layered hexagonal phase of GaN with an yttrium cation fraction of 16.7%, constrained to stay flat, -2% biaxial strain relative to the wurtzite phase's (0001) plane, one Ga₄₀Y₈N₄₈ SQS cell by DFT (r2SCAN) (remark: not checked against measurements) → ΔE vs. wurtzite film 506.0 meV per formula unit
Si-doped zinc-blende AlN (12.5% of cation sites) with 4.17% compensating cation vacancies, 0 GPa, Al₄₀Si₆N₄₈ quasirandom supercell, single configuration by DFT (PBEsol) (remark: not checked against measurements) → lattice parameter a 4.352 Å
SiH₂Cl* → SiH₂* + Cl* on Ir(111) by rev-vdW-DF2 (remark: this method missed its lab check; further bonds break past the saddle) → activation barrier relative to the adsorbed reactant 0.35 eV
Si₂H₅ + H⁺ dissociation channel of isolated Si₂H₆⁺ by ωB97M-V//ωB97X-D3(BJ) (remark: not checked against measurements) → 0 K dissociation energy 7.66 eV
ZnO (bulk) (P63mc), etch reaction ZnO(s) + 2 HCl(g) + CO(g) → ZnCl2(CO)(g) + H2O(g) by ωB97M-V//r2SCAN+rVV10 (remark: only r2SCAN+rVV10 has a lab check's verdict) → ΔE_overall per atom removed -0.12 eV
a-In-Zn-O (cation ratio In:Zn = 2:1), In atom (bonded to 5 O; 3.84 Å from the defect) at an O vacancy (charge +2; the missing O was bonded to 3 In; nearest metals In at 2.2 Å, In at 2.2 Å, In at 2.8 Å, In at 3.3 Å and In at 3.6 Å) by DFT (r2SCAN) (remark: not checked against measurements; a learned potential made the glass; includes a lasting rearrangement of the glass; without the cell's charged background, about 0.2 eV higher per unit of positive charge; with the core hole its sign may differ) → initial-state contribution to the In 1s binding energy shift from the average over In atoms in the defect-free film 0.30 eV, defect-induced initial-state shift in the In 1s binding energy of the same atom 0.28 eV
the reaction Ru(EtCp)(dmpd)* → Ru(cyclo[C(CHCH3)CHCHCHCH])(dmpd)* + H* on Ru(0001) precovered with 5.0 H per nm², 1.59 nm² cell, dmpd: 2,4-dimethylpentadienyl by optB88-vdW//rev-vdW-DF2 (remark: the same calculation in rev-vdW-DF2 missed its lab check on clean surfaces' barriers; the search may have missed a lower arrangement of the layer; any barrier to entering the layer is left out) → apparent activation barrier, referenced to the gas-phase reactant -1.01 eV
superlattice of alternating rutile TiO₂ and SiO₂ layers in the (100) orientation, 1 then 3 cation planes per repeat, cell relaxed to zero stress and then held fixed, P2/m symmetry, axes referred to ideal rutile, one domain, 0 K by DFT (PBEsol) (remark: the same calculation in r2SCAN+rVV10 missed its lab check; undoped rutile TiO2 comes out much too soft) → ⟨εs⟩ 64.9, out-of-plane static relative permittivity 16.4, total (electronic + ionic) dielectric constant along a 16.4, static permittivity εb 17.9, static dielectric constant along c 160
N_O defect in melt-quenched amorphous InGaZnO₄ (quench rate: 270 K/ps), O site, defect-free cell: d(O–Ga) = 1.84 Å, d(O–Zn) = 1.98, 2.15 Å, d(O–In) = 2.20 Å by DD-PBE0 (remark: a learned potential made the glass; not checked against measurements, and a related check on crystals missed; one site in one model) → (-/+) defect level below the bottom of the conduction band 1.60 eV, (-/+) defect level above the top of the valence band 1.91 eV
α-aluminum(III) oxide (R-3c), nearest-neighbor Cl(O)–Va(O) pair, ground-state configuration in each charge state by DD-r2SCAN (remark: the pair may not be bound; not checked against measurements) → relaxation volume in charge state +2 with the Fermi level at the valence band maximum 13.1 Å^3, relaxation volume in charge state +2 with the Fermi level at the conduction band minimum 29.2 Å^3
reaction Ni(CH3N(CH3)CH2C(CH3)O)(dmap)* → Ni(dmap)* + CH3N(CH3)CH2C(CH3)O* on Al/Ni-terminated NiAl(110), dmap: 1-dimethylamino-2-propoxide by harmonic transition-state theory on rev-vdW-DF2 (remark: this method missed its lab check on barriers; close to its periodic image, so may depend on the cell's size; no saddle was found on the path) → log10 kf(200 °C) in s⁻¹ 10.3, log10 kf(300 °C) in s⁻¹ 11.0, log10 kf(400 °C) in s⁻¹ 11.4, log10 of the site-normalized backward rate constant in s⁻¹ at unit coverages, 300 °C 8.4
clean Cu(111) surface, reaction [C4H9S]* + Hf(NO3)4 → NO3* + [C4H9S]Hf(NO3)3 at a full inhibitor layer of butanethiol (bound by BuSH → C4H9S* + ½ H2; 6.1 per nm²), less one molecule per cell,, simulation cell cross-section 1.48 nm² by rev-vdW-DF2//r2SCAN+rVV10 (remark: not checked against measurements) → energy of the separated products relative to the separated reactants 1.40 eV
antipolar Pbca HfO₂ co-doped with 12.5% Gd and 6.25% Ge on the cation sublattice and charge-compensated by 3.12% vacancies on the O sublattice, 0 GPa, Hf₂₆Gd₄Ge₂O₆₂ quasirandom supercell, single configuration by HSE06 on r2SCAN+rVV10 geometries (remark: not checked against measurements; a more distorted form of the stress-free antipolar phase is lower) → energy relative to the polar orthorhombic Pca2_1 phase 12.5 meV per formula unit
Bi₂K (Fd-3m), cell and coordinates from the r²SCAN meta-GGA by hybrid DFT (HSE06) (remark: without dispersion, so weakly bound layers or chains may lie too far apart) → average carrier speed at the Fermi level 13.4 ×10⁵ m/s
Ti(NH)Cl₄*-to-Ti(HCl)NCl₃* step over the N/Ti-terminated TiN(100) facet by r2SCAN+rVV10//rev-vdW-DF2 (remark: this method puts whole depositions too far uphill) → ΔrE for separately adsorbed species 1.48 eV
SiO₂ on (001) silicon (model 3), Si atom (bonded to 1 H at 1.48 Å, 1 O at 1.75 Å and 2 Si at 2.29 to 2.33 Å; bonded to the added H; 1.8 Å into the Si from the interface) at a regular Si-Si bond with added H (charge +1; 1.1 Å into the Si from the interface) in a stack by HSE06 ΔSCF (remark: atoms' shifts narrowly missed their lab check; one small model of the interface; the named bond stays whole, and another breaks; the frozen core made Si's shifts 12% too large in test molecules) → Si 2p core-level shift (CLS) referenced to the same atom in the defect-free cell 0.94 eV
fluorine substituting for oxygen in amorphous indium gallium zinc oxide (In:Ga:Zn = 1:2:1), O site, d(O–Zn) = 1.93, 1.94, 2.01 Å and d(O–Ga) = 2.02 Å in the defect-free cell by hybrid DFT (HSE06) (remark: a learned potential made the glass; not checked against measurements; one site in one model) → incorporation energy of ½F₂ into the O vacancy (initial charge 0, final charge +1, Fermi energy at the CBM, negative if exothermic) -4.64 eV, incorporation energy of ½F₂ into the O vacancy (initial charge +2, final charge +1, Fermi energy at the CBM, negative if exothermic) -4.38 eV
tetragonal polymorph of Hf₀.₅Zr₀.₅O₂ (P42/nmc) with cerium replacing 12.5% of the host cations, 0 GPa, Hf₁₄Zr₁₄Ce₄O₆₄ quasirandom supercell, single configuration by r2SCAN+rVV10 → effective coordination number of cerium 7.5, mean bond length at Ce sites 2.294 Å, effective coordination number of hafnium 6.5, mean bond length at Hf sites 2.142 Å, effective coordination number of zirconium 6.8, mean bond length at Zr sites 2.165 Å
Ti-site V in amorphous TiN, mean of the per-site values by PBEsol on r2SCAN geometries (remark: not checked against measurements; a learned potential made the glass; sites were chosen for an easy hop of the host's atom) → vacancy binding energy, Eb, with a neighbouring Ti vacancy (positive if attractive) 0.01 eV, ΔE‡ for the hop into a neighboring Ti vacancy 1.52 eV, difference in vacancy-mediated diffusion activation energy from Ti self-diffusion, taken as barrier difference less vacancy binding energy 0.09 eV
polar orthorhombic (Pca21) HfO2 with Zr on 50% of the cation sites, with the dopants filling adjacent cation planes in turn, normal to the polar phase's a axis, stress-free, Hf16Zr16O64 cell, uniform polarization reversal with the polar and spacer layers swapping roles by DFT (r2SCAN) (remark: the same calculation in r2SCAN+rVV10 missed its lab check; another path to the same state is lower; real films switch at far lower fields) → intrinsic coercive field from the maximum slope of the switching path, forward 13.9 MV/cm, Ec,int from the path's maximum slope, backward direction 13.9 MV/cm
SiO₂ (amorphous), one HCl molecule, diffusion bottleneck of a single cell, in an Si7O7 ring, centered 2.22 Å from the closest atom of the guest-free glass, closest contact d(H–O) = 2.04 Å by transition-state theory on r2SCAN+rVV10 (remark: not checked against measurements; a learned potential made the glass; uncertain by an order of magnitude or more; a real film may be far more permeable) → log₁₀[P/(mol m⁻¹ s⁻¹ Pa⁻¹)] (that cell, dilute gas, 200 °C) -30.4, log₁₀[P/(mol m⁻¹ s⁻¹ Pa⁻¹)] (that cell, dilute gas, 400 °C) -25.9, log₁₀[P/(mol m⁻¹ s⁻¹ Pa⁻¹)] (that cell, dilute gas, 900 °C) -21.3
the gas-phase dissociative ionization e⁻ + AlMe(OAc) → Al(OAc) + CH3⁺ + 2 e⁻ by PBE0-D3(BJ)//ωB97X-D3(BJ) (remark: not checked against measurements) → 0 K thermochemical threshold energy 11.96 eV
[VO(OH)₃(H₂O)]⁻ in aqueous solution, trigonal bipyramidal, doublet by ωB97M-V/SMD//B3LYP-D4 with 12 explicit outer waters → average total IAO charge on the outer-sphere water molecules -0.32 e
pair of neutral Al and Ga atoms in vacuum, pair energy minus the sum of the isolated-atom energies, lowest state found by scalar-relativistic PBE0 (remark: not checked against measurements) → E_int at R = 0.5 Å 794.6 eV, E_int at R = 0.6 Å 467.8 eV, E_int at R = 0.7 Å 276.1 eV, E_int at R = 0.8 Å 162.5 eV, E_int at R = 0.9 Å 99.14 eV, E_int at R = 1 Å 63.25 eV